{"compound": "orthorhombic Pd₂Ni", "space_group": "Immm, no. 71", "system": "(110) facet, film thickness 10.8 Å", "method": "hybrid DFT (HSE06)", "magnetic moment per atom [μB per atom]": 0.6}
{"compound": "rhombohedral Ba₆Pt₂PdAu", "space_group": "R3, no. 146", "system": "neutral point defect V_Ba (site 2 of 2), 30-site supercell", "method": "DFT (r2SCAN)", "average nearest-neighbor outward relaxation at the defect site [Å]": -0.612, "maximum change in position of a host atom [Å]": 2.399}
{"compound": "rhombohedral Fe₂O₃", "space_group": "R3̄c, no. 167", "method": "DFT (r2SCAN)", "electronic density of states near the Fermi level (within about 0.2 eV) [states/eV per atom]": 0.933, "spin polarization near the Fermi level [%]": -34.31, "maximum local spin moment [μ_B]": 2.884, "lab value": "ordered moment = 5 μB (α, corundum, for Fe, approximate, neutron diffraction)"}
{"compound": "double perovskite Ba₂CaReO₆", "space_group": "I4/m, no. 87", "system": "(100) facet, film thickness 5.9 Å", "method": "r2SCAN+SOC", "remark": "doubtful: it includes the strain energy of another functional's geometry", "surface energy [J m⁻²]": 1.0}
{"compound": "tetragonal MoCo₂Pt", "space_group": "I4̄m2, no. 119", "system": "(100) facet, film thickness 7.3 Å", "method": "DFT (r2SCAN)", "surface energy [J m⁻²]": 2.7}
{"compound": "monoclinic In₄TeS₃", "space_group": "Pm, no. 6", "method": "r2SCAN+D3(BJ)-ATM", "formation enthalpy [eV per atom]": -0.6}
{"compound": "rhombohedral Ir₂RhCoAl₄", "space_group": "R3̄m, no. 166", "system": "point defect Ge_Al (next to 6 Al, 3 Co, 4 Ir and 1 Rh), 1 out of 16", "method": "DFT (r2SCAN)", "remark": "doubtful", "cell spin magnetic moment [μ_B]": 4.029}
{"compound": "monoclinic NbMoAs₂", "space_group": "Pc, no. 7", "method": "r2SCAN+SOC", "electronic density of states near the Fermi level (within about 0.4 eV) [states/eV per atom]": 0.493}
{"compound": "In7FeSe8", "space_group": "P3m1", "system": "close pair", "method": "PET-OMat-S+D3(BJ) (machine-learned potential)", "pair interaction energy (negative = attractive) [eV]": 0.110}
{"compound": "ScNi2P2", "space_group": "I4/mmm", "system": "(100) surface, 7.4 Å film", "method": "vdW-DF-cx", "remark": "doubtful: it includes the strain energy of another functional's geometry", "surface energy [J m⁻²]": 1.9}
{"compound": "GaCl", "space_group": "C2/m", "system": "sheet, 1 layer", "method": "rVV10", "cleavage energy Ecl [J m⁻²]": 0.2}
{"compound": "In7Sn2", "space_group": "P-31m", "system": "neutral In vacancy (next to 6 In and 6 Sn), 27-atom cell", "method": "hybrid DFT (HSE06)", "electronic density of states near the Fermi level (within about 0.4 eV) [states/eV per atom]": 0.434}
{"compound": "Ir5Al6", "space_group": "C2/m", "system": "Sn substituting for Al (12-fold site), 1 in 18", "method": "hybrid DFT (HSE06)", "electronic density of states near the Fermi level (within about 0.4 eV) [states/eV per atom]": 0.202}
{"compound": "rhombohedral Co₃Ga₂Al₂", "space_group": "R3̄m, no. 166", "system": "(0001) facet, film thickness 19.2 Å", "method": "hybrid DFT (HSE06)", "electronic density of states near the Fermi level (within about 0.2 eV) [states/eV per atom]": 0.553}
{"compound": "tetragonal GeS₂", "space_group": "P4₂/nmc, no. 137", "system": "point defect Mg_Ge, 1 out of 8", "method": "rev-vdW-DF2", "remark": "doubtful", "energy of substitution [eV]": -0.2}
{"compound": "ZrIrSi", "system": "(100) thin film, ~13 Å thick, outermost Si replaced by Sn", "method": "DFT (r2SCAN)", "computed band gap Eg [eV]": 0.0}
{"compound": "Hf2Rh2In", "space_group": "P4/mbm", "system": "(100) surface, 3.8 Å film", "method": "DFT (PBEsol)", "WF [eV]": 4.0}
{"compound": "orthorhombic Bi₃SbS₆", "space_group": "Cmc2₁, no. 36", "system": "(110) facet, film thickness 8.5 Å", "method": "DFT (PBEsol)", "VBM depth below vacuum [eV]": 5.2}
{"compound": "monoclinic YScMn₂CSi₂", "space_group": "Cm, no. 8", "method": "PBEsol+DMFT", "largest local d moment surviving at long times in the paramagnet [μ_B]": 0.862, "maximum instantaneous local moment of a d shell [μ_B]": 2.131, "quasiparticle mass enhancement factor m*/mb": 1.817}
{"compound": "PtPd3Bi8", "space_group": "R-3", "system": "(0001) surface, 7.8 Å film", "method": "HISS", "computed band gap Eg [eV]": 0.0}
{"compound": "tetragonal Li₂AcBS₄", "space_group": "I4̄2m, no. 121", "system": "(100) facet, film thickness 6.3 Å", "method": "DFT (r2SCAN)", "surface energy [J m⁻²]": 0.7}
{"compound": "orthorhombic CuTa₂O₆", "space_group": "Immm, no. 71", "method": "EV93", "maximum local spin moment [μ_B]": 0.613}
{"compound": "cubic PuRu", "space_group": "Pm3̄m, no. 221", "system": "(110) facet, film thickness 9.4 Å", "method": "DFT-LDA", "remark": "doubtful", "WF [eV]": 3.3}
{"compound": "cubic Fe₁₂CoGe₃", "space_group": "Pm3̄m, no. 221", "system": "point defect Si_Ge, 1 out of 6", "method": "DFT (r2SCAN)", "electronic density of states near the Fermi level (within about 0.4 eV) [states/eV per atom]": 0.678, "spin polarization near the Fermi level [%]": -48.77, "cell spin magnetic moment [μ_B]": 64.77, "maximum local spin moment [μ_B]": 2.912}
{"compound": "TaWMo2S8", "space_group": "Pm", "system": "neutral S vacancy (site 5 of 8), 24-atom cell", "method": "r2SCAN+D3(BJ)", "electronic density of states near the Fermi level (within about 0.4 eV) [states/eV per atom]": 0.290}
{"compound": "tetragonal MgPt₆Sn", "space_group": "P4/mmm, no. 123", "system": "neutral point defect Pt_Sn, 32 atoms per supercell, pure elements as reference", "method": "DFT (PBEsol)", "energy of formation [eV]": 2.2}
{"compound": "tetragonal LaAuIn₅", "space_group": "P4/mmm, no. 123", "method": "DFT (PBEsol)", "electronic density of states near the Fermi level (within about 0.4 eV) [states/eV per atom]": 0.440}
{"compound": "tetragonal Ta₃WRu₂", "space_group": "P4/mmm, no. 123", "system": "neutral point defect V_Ru, 24 atoms per supercell, pure elements as reference", "method": "DFT (r2SCAN)", "energy of formation [eV]": 2.2}
{"compound": "orthorhombic RuPN", "space_group": "Pmn2₁, no. 31", "method": "PBEsol+DMFT", "largest local d moment surviving at long times in the paramagnet [μ_B]": 0.000, "maximum instantaneous local moment of a d shell [μ_B]": 1.431}
{"compound": "triclinic Cs₂GeSe₄", "space_group": "P1̄, no. 2", "system": "neutral point defect Se_Ge, 28 atoms per supercell, pure elements as reference", "method": "DFT (r2SCAN)", "energy of formation [eV]": 2.1}
{"compound": "chalcopyrite CuGaS₂", "space_group": "I4̄2d, no. 122", "system": "point defect C_S, 1 out of 16", "method": "DFT (r2SCAN)", "cell spin magnetic moment [μ_B]": 0.049, "maximum local spin moment [μ_B]": 0.024}
{"compound": "cubic CuSnBi", "space_group": "F4̄3m, no. 216", "system": "neutral point defect V_Cu, 24 atoms per supercell, pure elements as reference", "method": "PET-OMAD-S (machine-learned potential)", "energy of formation [eV]": -0.2}